Task: estimate the DFT (r2SCAN) result for Rb4WO5 (C2).
Answer: computed bandgap 3.54 eV